We ran DFT-HSE06 on a (110)-oriented Bi2SnMg surface (I-42d) (thickness t = 11.9 Å) and found that its calculated Eg^dir is 0.755 eV.

When a (110)-oriented monoclinic hafnium(IV) oxide surface (P21/c) (thickness t = 3.6 Å) is calculated with DFT-PBEsol, the ionization energy is 6.57 eV.

We ran vdW-DF2 on a (110)-oriented Bi3CuO6 surface (P2/m) (thickness t = 12.6 Å) and found that its calculated Eg^dir is 0.362 eV.

We ran DFT-PBEsol on the (100) surface of Ti5Cu (Cmmm) (8.0 Å film) and found that its workfunction is 3.94 eV.

We ran r²SCAN+rVV10 on a sheet of NbS2 (P-6m2) (2 layers) and found that its workfunction is 6.28 eV.

When Sn substituting for In in In2Al3Sb5 (Cm) (1 in 6) is calculated with DFT-PBEsol, the substitution energy E_sub is 0.82 eV.

We ran r²SCAN+rVV10 on As substituting for P in a sheet of NaAlP2Se6 (25% As) and found that its EA is 4.09 eV.

When a substitutional Fe impurity at the Ir site in BiGaIr2Nb2 (Fdd2) (1 in every 8 substituted) is calculated with DFT-r2SCAN, the cell parameter a is 8.702 Å, the lattice parameter b is 8.701 Å, the cell length c is 12.26 Å, the mean dopant–neighbour distance over the 8 closest atoms is 2.605 Å and the volume change per atom is -1.109 %.

We ran r²SCAN+D3(BJ)-ATM on a neutral vacancy on the Ti sublattice (site 1 of 2) in Nb3TaTi4C8 (C2/m) (48-atom supercell, referenced to the pure elements) and found that its formation enthalpy is 6.80 eV.

When a neutral vacancy on the Bi sublattice in Bi2CdK4 (R-3m) (cell size N_atoms = 28) is calculated with DFT-HSE06, the calculated max. energy gap near EF is 0.833 eV, the total spin moment ms of the cell is 1 μ_B and the highest spin moment of any atom is 0.051 μ_B.

When a 2D form of dibismuth tritelluride (Pnma) (1 ML) is calculated with DFT (LDA), the directional harmonic mean hole mass ⟨1/mh*⟩⁻¹ is 0.592 m_e.

We ran LAK on a neutral Si-on-Zr antisite in Zr2Al2Si2C5 (R-3m) (33-atom cell) and found that its mean density of states in a window of roughly ±0.4 eV centred on EF is 0.141 states/eV per atom.

We ran HSE06+D3 on SbH4I (P4/nmm) (remark: doubtful: the differences between the cells may be largely numerical noise or rounding) and found that its elastic stiffness c44 is 9.77 GPa.

When S substituting for Cl in a sheet of LiO2Cl (1 in 8) is calculated with DFT-HSE06, the substitution energy E_sub is -2.80 eV.

When a neutral vacancy on the Hf sublattice in hafnium(III) iodide (P-31m) (cell size N_atoms = 24) is calculated with HSE06+D3(BJ), the calculated max. energy gap near EF is 1.333 eV and the calculated E_gap (HOMO-LUMO) is 1.333 eV.

When Hg4CdSe3Te2 (C2) is calculated with DFT-r2SCAN, the cell parameter a is 6.352 Å, the lattice parameter b is 31.47 Å and the cell length c is 4.493 Å.

When a (100)-oriented GaY2Si2 surface (Immm) (thickness t = 6.0 Å) is calculated with DFT-PBEsol, the E_surf is 1.48 J m⁻².

We ran PET-OMat-S (machine-learned potential) on a (110)-oriented Nb2HfCN2 surface (I4mm) (thickness t = 4.4 Å) and found that its E_surf is 1.20 J m⁻².

When a (110)-oriented slab of Zn2ZrY (film thickness ~7 Å, plane indexed on the ordered lattice) is calculated with WC, the workfunction is 2.84 eV.

When a (11-20)-oriented AuNi2PtSc4 surface (R-3m) (thickness t = 4.6 Å) is calculated with DFT-PBEsol (remark: doubtful), the mean density of states in a window of roughly ±0.2 eV centred on EF is 0.966 states/eV per atom.

We ran r²SCAN+D3(BJ) on neutral antisite Sn on the Ta sublattice in SnTaS2Se2 (P-3m1) (24-atom supercell, referenced to the pure elements) and found that its formation enthalpy is 2.10 eV.

We ran HLE17 on a neutral vacancy on the As sublattice (site 2 of 3) in Ga7InP2As6 (Cmm2) (cell size N_atoms = 32) (remark: doubtful) and found that its total spin moment ms of the cell is 0.372 μ_B and its highest spin moment of any atom is 0.056 μ_B.

When BaHCl2 (P2/m) is calculated with DFT-PBEsol (remark: doubtful), the directional harmonic mean hole mass ⟨1/mh*⟩⁻¹ is 1.281 m_e.

We ran DFT-PBEsol on a substitutional P impurity at the Se site in Sc2Se (P-3m1) (1 in every 9 substituted) and found that its mean density of states in a window of roughly ±0.4 eV centred on EF is 1.108 states/eV per atom.

When Na substituting for Sr in SrRuIr2Ga4 (R-3m) (1 in 4) is calculated with SevenNet-0 (machine-learned potential), the substitution energy E_sub is 1.28 eV.

When a (010)-oriented M'-type gadolinium orthotantalate surface (thickness t = 5.5 Å) is calculated with DFT-PBEsol, the highest spin moment of any atom is 6.843 μ_B.

When Fe3V2Ta (P4/mmm) is calculated with DFT-PBEsol, the atomic volume is 12.1 A^3/atom.

We ran HSE12 on a substitutional vanadium impurity at the Mo site (site 4 of 5) in Mo5WTa2N8 (P3m1) (x_V = 6.67%) and found that its mean density of states in a window of roughly ±0.4 eV centred on EF is 0.253 states/eV per atom.

We ran WC on NbTiZrN3 (I4mm) and found that its mean density of states in a window of roughly ±0.2 eV centred on EF is 0.416 states/eV per atom.

When a neutral vacancy on the Cl sublattice in ZrCl2I2 (P2/c) (cell size N_atoms = 30) is calculated with r²SCAN+D3(BJ), the average outward breathing displacement of the defect's nearest neighbours is 0.244 Å and the maximum host-atom displacement Δr_max is 0.263 Å.

We ran DFT-PBEsol on a substitutional As impurity at the In site in rocksalt indium(II) telluride (x_As = 6.25%) and found that its mean density of states in a window of roughly ±0.4 eV centred on EF is 0.432 states/eV per atom.

We ran DFT-r2SCAN on a (100)-oriented MoSi2-type AlAu2 surface (thickness t = 11.7 Å) and found that its E_surf is 1.26 J m⁻².